Computed values

We ran SevenNet-l3i5 (machine-learned potential) on a neutral F interstitial in diamond cubic Si in Fd-3m (32-atom cell, from the pure elements) and found that its defect formation enthalpy ΔH_f is -1.09 eV.
We ran GGA-PBE on a neutral nitrogen vacancy defect in a sheet of B1 N1 (N-rich environment, 32 atoms per supercell) and found that its defect formation enthalpy ΔH_f is 7.75 eV.
When a neutral cobalt vacancy defect (next to 6 Co, 3 Ge and 4 Si) in ordered CoGe0.5Si0.5 in P21 (supercell size: 32 atoms, reference: pure elements) is calculated with GGA-PBE (remark: doubtful: it includes the strain energy of another functional's geometry), the defect formation enthalpy ΔH_f is 0.96 eV.
When a neutral fluorine interstitial in WZ GaAs (As-rich environment, 36 atoms per supercell) is calculated with SevenNet-l3i5 (machine-learned potential), the defect formation enthalpy ΔH_f is -2.25 eV.
When a neutral Ga vacancy in GaAl2BN4 in Pm (32-atom cell, from the pure elements) is calculated with rev-vdW-DF2, the defect formation enthalpy ΔH_f is 6.32 eV.
We ran PET-OMAD-S (machine-learned potential) on a neutral N vacancy (next to 6 Ti) in HfTi2N3 in P-3m1 (24-atom cell, from the pure elements) and found that its defect formation enthalpy ΔH_f is 2.86 eV.
When a neutral antimony vacancy defect (site 1 of 4) in gallium aluminum antimonide (GaAl2Sb3) in Cm (supercell size: 36 atoms, reference: pure elements) is calculated with GGA-PBEsol (remark: doubtful), the defect formation enthalpy ΔH_f is 2.89 eV.
We ran PET-OMat-S (machine-learned potential) on a neutral aluminum vacancy defect (site 3 of 3) in ordered Ga0.5Al0.5P in P3m1 (supercell size: 36 atoms, reference: pure elements) and found that its defect formation enthalpy ΔH_f is 4.83 eV.
We ran PET-OMat-S (machine-learned potential) on a neutral phosphorus-on-iron antisite (next to 12 Fe and 2 P) in schreibersite (Fe3P) (Fe-rich environment, 32 atoms per supercell) and found that its defect formation enthalpy ΔH_f is 1.76 eV.
When a neutral O vacancy (site 4 of 8) in Ti3GeO8 in Pm (24-atom cell, from the pure elements) is calculated with GGA-PBE (remark: doubtful: it includes the strain energy of another functional's geometry), the defect formation enthalpy ΔH_f is 3.16 eV.
When a neutral silicon-on-platinum antisite in hafnium platinum silicide (HfPtSi) in Pnma (supercell size: 24 atoms, reference: pure elements) is calculated with PW91 (remark: doubtful: it includes the strain energy of another functional's geometry), the defect formation enthalpy ΔH_f is 2.49 eV.
When a neutral aluminum-on-indium antisite in indium aluminum oxide (InAlO3) in R32 (supercell size: 40 atoms, reference: pure elements) is calculated with DFT-LDA, the defect formation enthalpy ΔH_f is -3.61 eV.